First-principles data

Formula, System, Theory, Remark, Result
amorphous In-Ga-Zn oxide (In:Ga:Zn = 10:1:1), "In atom (bonded to 6 O; 3.35 Å from the defect) at interstitial H (charge -1; as H on metal; nearest metals In at 1.8 Å, In at 1.9 Å, Ga at 3.1 Å, Ga at 3.3 Å and In at 3.3 Å)", HSE06 on r2SCAN geometries, "such values missed their lab check, which had only other elements; a learned potential made the glass; usually not the lowest form at this charge; includes a lasting rearrangement of the glass; the sign means little, as η is near 1", C_Q (e²qQ/h) of ¹¹⁵In -149 MHz
amorphous In-Ga-Zn-O (In:Ga:Zn = 2:1:1), "In atom (bonded to 5 O at 2.07 to 2.24 Å), melt-quench model no. 6, without defects", HSE06 on r2SCAN geometries, "such values missed their lab check, which had only other elements; a learned potential made the glass", C_Q (e²qQ/h) of ¹¹⁵In 178 MHz
amorphous In-Ga oxide (In:Ga = 1:1), "In atom (bonded to 5 O and 1 H; to 6 O without the defect; 2.13 Å from the defect) at an O vacancy holding one H (charge +1; as H on metal; the missing O was bonded to 1 In and 2 Ga; nearest metals Ga at 1.8 Å, Ga at 2.2 Å, In at 2.5 Å, Ga at 2.8 Å and In at 3.6 Å)", HSE06 on r2SCAN geometries, "such values missed their lab check, which had only other elements; a learned potential made the glass", C_Q (e²qQ/h) of ¹¹⁵In 261 MHz
amorphous InGaZnO4 quenched at 270 K/ps, "In atom (bonded to 6 O at 2.07 to 2.55 Å), melt-quench model no. 3, without defects", r2SCAN with semicore states, "such values missed their lab check, which had only other elements; a learned potential made the glass; the sign means little, as η is near 1", C_Q (e²qQ/h) of ¹¹⁵In 276 MHz
amorphous In-Ga-Zn-O (In:Ga:Zn = 2:1:2), "In atom (bonded to 5 O and 1 H; to 6 O without the defect; 2.18 Å from the defect) at an O vacancy holding one H (charge +1; as H on metal; the missing O was bonded to 1 In, 1 Ga and 1 Zn; nearest metals Ga at 1.8 Å, Zn at 1.9 Å, In at 2.2 Å, In at 3.5 Å and Ga at 3.5 Å)", DFT-r2SCAN, "such values missed their lab check, which had only other elements; a learned potential made the glass", C_Q (e²qQ/h) of ¹¹⁵In -237 MHz; quadrupole asymmetry parameter η 0.27
amorphous In-Ga-Zn-O (In:Ga:Zn = 3:1:2), "In atom (bonded to 6 O at 2.14 to 2.25 Å), melt-quench model no. 3, without defects", HSE06 on r2SCAN geometries, "such values missed their lab check, which had only other elements; a learned potential made the glass", C_Q (e²qQ/h) of ¹¹⁵In 178 MHz
amorphous In-Ga-Zn-O (In:Ga:Zn = 5:1:3), "In atom (neighbours O at 2.11, 2.13, 2.15, 2.29, 2.31 and 2.36 Å; nearest metal Ga at 3.02 Å; 2.77 Å from the defect) at interstitial H (charge +1; as a hydroxyl; nearest metals Zn at 2.4 Å, In at 2.7 Å, Ga at 2.8 Å, In at 2.8 Å and Zn at 3.0 Å)", HSE06 on r2SCAN geometries, "such values missed their lab check, which had only other elements; a learned potential made the glass", C_Q (e²qQ/h) of ¹¹⁵In 139 MHz; quadrupole asymmetry parameter η 0.56
amorphous In-Ga-Zn oxide (In:Ga:Zn = 5:1:6), "In atom (bonded to 6 O; 2.50 Å from the defect) at interstitial H (charge +1; as a hydroxyl; nearest metals Zn at 2.3 Å, In at 2.4 Å, In at 2.5 Å, Zn at 2.6 Å and In at 3.0 Å)", DFT-r2SCAN, "such values missed their lab check, which had only other elements; a learned potential made the glass", C_Q (e²qQ/h) of ¹¹⁵In -94 MHz; quadrupole asymmetry parameter η 0.89
amorphous In-Zn oxide (In:Zn = 1:1), "In atom (bonded to 5 O; 3.33 Å from the defect) at interstitial H (charge +1; as a hydroxyl; nearest metals Zn at 2.5 Å, Zn at 2.5 Å, In at 2.8 Å, In at 2.9 Å and In at 3.1 Å)", HSE06 on r2SCAN geometries, "such values missed their lab check, which had only other elements; a learned potential made the glass", C_Q (e²qQ/h) of ¹¹⁵In 183 MHz
amorphous In-Ga-Zn oxide (In:Ga:Zn = 1:1:2), "In atom (bonded to 6 O at 2.05 to 2.48 Å), defect-free, quenched sample 5", HSE06 on r2SCAN geometries, "such values missed their lab check, which had only other elements; a learned potential made the glass", C_Q (e²qQ/h) of ¹¹⁵In 86 MHz
amorphous In-Ga-Zn-O (In:Ga:Zn = 4:1:1), "In atom (neighbours O at 2.16, 2.20, 2.20, 2.31 and 2.44 Å; H at 1.86 Å; nearest metal In at 3.09 Å; 1.86 Å from the defect) at interstitial H (charge -1; as H on metal; nearest metals In at 1.9 Å, In at 2.2 Å, In at 2.5 Å, In at 2.6 Å and Zn at 3.2 Å)", LAK on r2SCAN geometries, "such values missed their lab check, which had only other elements; a learned potential made the glass; usually not the lowest form at this charge; includes a lasting rearrangement of the glass", C_Q (e²qQ/h) of ¹¹⁵In 262 MHz; quadrupole asymmetry parameter η 0.69
In2O3 in the amorphous phase, "In atom (bonded to 5 O; 2.66 Å from the defect) at an O vacancy (charge 0; the missing O was bonded to 4 In; nearest metals In at 2.0 Å, In at 2.0 Å, In at 2.4 Å, In at 2.7 Å and In at 4.0 Å)", DFT-r2SCAN, "such values missed their lab check, which had only other elements; a learned potential made the glass; it may ionize in a larger cell; the sign means little, as η is near 1", C_Q (e²qQ/h) of ¹¹⁵In -194 MHz; quadrupole asymmetry parameter η 0.91